According to GGA-PBEsol, the A step (close-packed, with a square microfacet) on the Ti-ended (111) surface of TiN (space group Fm-3m) (unreconstructed, one layer high, from the vicinal (113) surface with terraces 4.3 Å wide, second lowest-energy edge termination in PBEsol at midway chemical potentials, whose least coordinated atom is Ti with 3 neighbours, with 0.33 more N atoms per period than the crystal and its terraces would have) has a reduction in step energy per period due to relaxation of 279 meV, a number of missing neighbors within 2.53 Å per step period, in excess of those of the terraces of 0.00, a step-edge repeat length of 2.98 Å and a height of the surface step of 2.43 Å.